- Rb2Pd3Se4 in Fddd: r²SCAN+rVV10 Rb 4p orbital occupancy per atom 6.0, Rb 4p-band center vs. VBM (occupied states) -11.30 eV, Pd 4d orbital occupancy per atom 9.0, Pd 4d-band center vs. VBM (occupied states) -2.57 eV, Se 4p orbital occupancy per atom 4.6, Se 4p-band center vs. VBM (occupied states) -2.86 eV